DFT results

formula, system, theory, remark, result
subsurface carbon occupying an interstitial position in Rh(110), "C coverage of 1.6 atoms/nm², most favorable site at most 2.15 Å beneath the surface", rev-vdW-DF2, -, max. host atom displacement 0.24 Å; energy penalty for host lattice deformation 0.76 eV
transition-state structure for H diffusing into the Pd(111) slab, "1.7 × 10¹⁴ H atoms/cm², between the preferred adsorption site and the preferred site up to 2.15 Å below the surface", rev-vdW-DF2, -, max. host atom displacement 0.11 Å; energy penalty for host lattice deformation 0.13 eV
B in-diffusion saddle point for the mixed Ni–Si termination of NiSi(111), "axes b < a < c, 1.3 B atoms/nm², between its most stable site up to 2.15 Å deep and that 2.15 to 4.3 Å deep", rev-vdW-DF2, the saddle leads to a state with a displaced host atom, max. host atom displacement 1.21 Å; energy penalty for host lattice deformation 1.89 eV
subsurface interstitial O under the Al/Ni-terminated NiAl(110) surface, "the most weakly bound atom of an adsorbed layer of 5.7 O atoms/nm² (4 per cell), with the others left on the surface, most stable site up to 2.15 Å deep", rev-vdW-DF2, -, greatest distance moved by a host atom under the combined influence of the cell's O atoms 0.52 Å; elastic energy stored in the cell's host lattice by all its oxygen atoms 1.66 eV
O adatom on the mixed Al/Sc-terminated Al3Sc(111) surface, "4 O* per cell, areal density 4.6 nm⁻², weakest-binding O at its minimum-energy site, other O* staying adsorbed", rev-vdW-DF2, -, greatest distance moved by a host atom under the combined influence of the cell's O atoms 0.25 Å; elastic energy stored in the cell's host lattice by all its oxygen atoms 0.47 eV
transition state for diffusion of B into the Si-terminated tetragonal MoSi2(112) surface, "1.2 × 10¹⁴ B atoms/cm², between the preferred adsorption site and the preferred site up to 2.15 Å below the surface", rev-vdW-DF2, -, max. host atom displacement 0.90 Å; energy penalty for host lattice deformation 1.09 eV
subsurface boron occupying an interstitial position in Mo(110), "1.8 boron atoms per nm², in the most stable of the sites lying 2.15 to 4.3 Å under the surface", rev-vdW-DF2, -, max. host atom displacement 0.56 Å; energy penalty for host lattice deformation 1.82 eV